DFT results

When monoclinic TmMoO₄Cl (space group #12) is calculated with r2SCAN, the mean on site force constant (Tm) is 189 N/m, the mean on site force constant (Mo) is 971 N/m, the mean on site force constant (O) is 266 N/m and the mean on site force constant (Cl) is 73 N/m.

We ran r²SCAN+rVV10 on Pr2BC (space group C2/m) and found that its mean on site force constant (Pr) is 124 N/m, its mean on site force constant (B) is 262 N/m and its mean on site force constant (C) is 227 N/m.

When rhombohedral SrBi₂SnS₆ (space group #146) is calculated with r²SCAN+rVV10, the mean on site force constant (Sr) is 86 N/m, the mean on site force constant (Bi) is 93 N/m, the mean on site force constant (Sn) is 150 N/m and the mean on site force constant (S) is 90 N/m.

We ran r2SCAN on orthorhombic LaPtGa (space group #62) and found that its mean on site force constant (La) is 95 N/m, its mean on site force constant (Pt) is 76 N/m and its mean on site force constant (Ga) is 89 N/m.

When orthorhombic AgCu₂PS₄ (space group #31) is calculated with r2SCAN, the mean on site force constant (Ag) is 47 N/m, the mean on site force constant (Cu) is 63 N/m, the mean on site force constant (P) is 298 N/m and the mean on site force constant (S) is 158 N/m.

We ran r2SCAN on cubic TiFeAl₂ (space group #216) and found that its mean on site force constant (Ti) is 196 N/m, its mean on site force constant (Fe) is 116 N/m and its mean on site force constant (Al) is 157 N/m.

When MnRh2Se4 (space group Fd-3m) is calculated with r2SCAN, the mean on site force constant (Mn) is 99 N/m, the mean on site force constant (Rh) is 241 N/m and the mean on site force constant (Se) is 156 N/m.

We ran r²SCAN+rVV10 on trigonal Nb₃SeI₃Br₄ (space group #156) and found that its mean on site force constant (Nb) is 244 N/m, its mean on site force constant (Se) is 197 N/m, its mean on site force constant (I) is 90 N/m and its mean on site force constant (Br) is 97 N/m.

We ran r2SCAN on SrMgSn(PO4)2 (space group P-1) and found that its mean on site force constant (Sr) is 98 N/m, its mean on site force constant (Mg) is 199 N/m, its mean on site force constant (Sn) is 180 N/m, its mean on site force constant (P) is 1009 N/m and its mean on site force constant (O) is 333 N/m.

We ran r2SCAN on monoclinic LaCuS₂ (space group #14) and found that its mean on site force constant (La) is 123 N/m, its mean on site force constant (Cu) is 51 N/m and its mean on site force constant (S) is 106 N/m.

We ran r2SCAN on trigonal CaAg₂Se₂ (space group #164) and found that its mean on site force constant (Ag) is 37 N/m, its mean on site force constant (Ca) is 63 N/m and its mean on site force constant (Se) is 86 N/m.

We ran r2SCAN on tetragonal MgZn₃Se₄ (space group #121) and found that its mean on site force constant (Mg) is 103 N/m, its mean on site force constant (Zn) is 96 N/m and its mean on site force constant (Se) is 132 N/m.

When SrSm2Al2O7 (space group I4/mmm) is calculated with r2SCAN, the mean on site force constant (Sr) is 135 N/m, the mean on site force constant (Sm) is 243 N/m, the mean on site force constant (Al) is 338 N/m and the mean on site force constant (O) is 210 N/m.

When trigonal HfZr₂Se₆ (space group #164) is calculated with r²SCAN+rVV10, the mean on site force constant (Hf) is 150 N/m, the mean on site force constant (Zr) is 145 N/m and the mean on site force constant (Se) is 115 N/m.

We ran r²SCAN+rVV10 on Se2S (space group P1) and found that its mean on site force constant (Se) is 125 N/m and its mean on site force constant (S) is 130 N/m.

We ran r2SCAN on orthorhombic NbVP (space group #62) and found that its mean on site force constant (Nb) is 182 N/m, its mean on site force constant (V) is 222 N/m and its mean on site force constant (P) is 236 N/m.